DFT results

We ran PBEsol on HSE06 geometries on Pt on Ge's site in diamond-cubic Ge in Fd-3m (at the measured lattice, charge -1, spin 1/2, about Cs symmetry, nucleus: Pt with 4 Ge at 2.37 to 2.39 Å, part of the defect and with the most spin) (remark: not a gapped ground state in this method; sensitive to the k-mesh) and found that its net spin on the atom (in its Voronoi cell) is 0.100 electrons. When substitutional vanadium on the Zr site in monoclinic ZrO₂ in P2₁/c (charge -1, spin 1, about C1 symmetry, nucleus: Zr with 7 O at 2.08 to 2.27 Å, 3.42 Å from the atom with the most spin) is calculated with PBEsol on HSE06 geometries, the net spin on the atom (in its Voronoi cell) is 0.004 electrons. When the complex formed by a Ga antisite on the As site and substitutional S on the As site in GaAs (charge +1, spin 1, about Cs symmetry, nucleus: Ga with 4 Ga at 2.39 to 2.52 Å, part of the defect and with the most spin) is calculated with DD-PBE0 on HSE06 geometries (remark: the ground state is unsure), the net spin on the atom (in its Voronoi cell) is 0.431 electrons. When the complex formed by substitutional Mg on the Si site and substitutional N on the C site in 4H-SiC (4H polytype, charge 0, spin 1/2, on the hexagonal site of C and the quasi-cubic site of Si, about C1 symmetry, nucleus: Si with 4 C at 1.85 to 1.88 Å, 1.85 Å from the atom with the most spin, mean of 2 alike) is calculated with r²SCAN on HSE06 geometries, the net spin on the atom (in its Voronoi cell) is 0.003 electrons. When substitutional Bi on the Y site in cubic Y₂O₃ (charge +1, spin 1/2, on the Y site with 6 O at a mean 2.28 Å, about S6 symmetry, nucleus: Y with 6 O at 2.24 to 2.33 Å, 4.03 Å from the atom with the most spin, mean of 6 alike) is calculated with HSE (remark: this charge is never the stable one), the net spin on the atom (in its Voronoi cell) is 0.002 electrons, the net p spin on the atom (in its PAW sphere) is 0.001 electrons and the net d spin on the atom (in its PAW sphere) is 0.001 electrons. When the complex formed by substitutional Zr on the La site and an O monovacancy in A-La₂O₃ (charge +2, spin 1/2, on the O site with 4 La at a mean 2.39 Å, about C3v symmetry, nucleus: La with 7 O at 2.37 to 2.72 Å, 3.92 Å from the atom with the most spin, mean of 3 alike) is calculated with HSE, the net spin on the atom (in its Voronoi cell) is 0.001 electrons. When substitutional Mn on the Sn site in cassiterite (SnO₂) (charge 0, spin 3/2, about D2h symmetry, nucleus: Mn with 6 O at 1.94 to 1.96 Å, part of the defect and with the most spin) is calculated with DD-PBE0 on HSE06 geometries, the net spin on the atom (in its Voronoi cell) is 3.052 electrons. We ran HSE on the complex formed by substitutional Cd on the Ga site and substitutional In on the Ga site in GaN (charge +1, spin 1, about C1 symmetry, nucleus: Cd with 4 N at 2.11 to 2.20 Å, part of the defect, 2.19 Å from the atom with the most spin) and found that its net spin on the atom (in its Voronoi cell) is 0.073 electrons, its net s spin on the atom (in its PAW sphere) is -0.034 electrons, its net p spin on the atom (in its PAW sphere) is 0.047 electrons, its net d spin on the atom (in its PAW sphere) is 0.078 electrons and its net f spin on the atom (in its PAW sphere) is 0.006 electrons. When Au on Si's site next to Bi on Si's site in diamond cubic Si in Fd-3m (charge -1, spin 1/2, about C1 symmetry, nucleus: Si with 3 Si at 2.32 Å and 1 Au at 2.35 Å, 4.13 Å from the atom with the most spin) is calculated with HSE, the net spin on the atom (in its Voronoi cell) is 0.013 electrons, the net s spin on the atom (in its PAW sphere) is -0.002 electrons, the net p spin on the atom (in its PAW sphere) is -0.004 electrons and the net d spin on the atom (in its PAW sphere) is 0.005 electrons. When the complex formed by substitutional F on the O site and substitutional P on the Si site in sinoite (Si₂N₂O) (charge -1, spin 1/2, about C1 symmetry, nucleus: Si with 1 O at 1.63 Å and 3 N at 1.70 to 1.73 Å, 4.7 Å from the atom with the most spin) is calculated with HSE (remark: this charge is never the stable one), the net spin on the atom (in its Voronoi cell) is 0.011 electrons, the net s spin on the atom (in its PAW sphere) is 0.005 electrons, the net p spin on the atom (in its PAW sphere) is 0.006 electrons and the net d spin on the atom (in its PAW sphere) is 0.001 electrons. When substitutional Ti on the Hf site in o-HfO₂ in Pca2₁ (charge -1, spin 1/2, about C1 symmetry, nucleus: Hf with 7 O at 2.05 to 2.27 Å, 3.54 Å from the atom with the most spin) is calculated with r²SCAN on HSE06 geometries (remark: the electron may be partly the host's own), the net spin on the atom (in its Voronoi cell) is 0.001 electrons. We ran r²SCAN on HSE06 geometries on the complex formed by substitutional C on the P site and substitutional C on the P site in InP (charge +1, spin 1/2, about Cs symmetry, nucleus: In with 3 P at 2.55 to 2.60 Å, with the most spin, mean of 2 alike) (remark: this charge is never the stable one) and found that its net spin on the atom (in its Voronoi cell) is 0.169 electrons. When substitutional Li on the Ga site in GaP (charge -1, spin 1/2, about C3v symmetry, nucleus: P with 4 Ga at 2.36 to 2.38 Å, 3.75 Å from the atom with the most spin, mean of 3 alike) is calculated with r²SCAN on HSE06 geometries, the net spin on the atom (in its Voronoi cell) is 0.047 electrons. When the complex formed by substitutional Ti on the Hf site and an O monovacancy in tetragonal HfSiO₄ in I4₁/amd (charge -2, spin 1, about Cs symmetry, nucleus: Hf with 7 O at 2.07 to 2.27 Å, 3.28 Å from the atom with the most spin) is calculated with HSE, the net spin on the atom (in its Voronoi cell) is 0.069 electrons, the net s spin on the atom (in its PAW sphere) is 0.001 electrons, the net p spin on the atom (in its PAW sphere) is 0.002 electrons and the net d spin on the atom (in its PAW sphere) is 0.048 electrons. We ran HSE on F on O's site next to La on Zr's site in ZrSiO4 in I41/amd (charge +1, spin 1/2, about C1 symmetry, nucleus: Si with 4 O at 1.60 to 1.65 Å, 1.65 Å from the atom with the most spin) (remark: the defect's images may have set the spin's place) and found that its net spin on the atom (in its Voronoi cell) is -0.008 electrons, its net s spin on the atom (in its PAW sphere) is -0.003 electrons, its net p spin on the atom (in its PAW sphere) is -0.007 electrons and its net d spin on the atom (in its PAW sphere) is 0.001 electrons. We ran r²SCAN on HSE06 geometries on substitutional Ag on the Hf site in ordered Hf₀.₅Zr₀.₅O₂ in Pc (polar orthorhombic phase, Hf and Zr in alternate (001) planes, charge 0, spin 1/2, about C1 symmetry, nucleus: Zr with 7 O at 2.09 to 2.26 Å, 2.09 Å from the atom with the most spin) and found that its net spin on the atom (in its Voronoi cell) is -0.005 electrons. When Ti on Al's site next to Zr on Al's site in wurtzite AlN in P63mc (charge -1, spin 1/2, about Cs symmetry, nucleus: Zr with 5 N at 2.09 to 2.59 Å, part of the defect and with the most spin) is calculated with DD-PBE0 on HSE06 geometries (remark: the ground state is unsure), the net spin on the atom (in its Voronoi cell) is 0.420 electrons. When the complex formed by substitutional C on the O site and K at an interstitial site in alpha-quartz SiO₂ in P3₂21 (charge +1, spin 1, about C1 symmetry, nucleus: Si with 4 O at 1.61 to 1.62 Å, 4.32 Å from the atom with the most spin) is calculated with r²SCAN on HSE06 geometries, the net spin on the atom (in its Voronoi cell) is 0.003 electrons. We ran DD-PBE0 on HSE06 geometries on vanadium (V, which isn't a vacancy) on C's site in C in Fd-3m (charge -1, spin 1, about Td symmetry, nucleus: V with 12 C at 1.82 to 2.57 Å, part of the defect and with the most spin) and found that its net spin on the atom (in its Voronoi cell) is 1.653 electrons.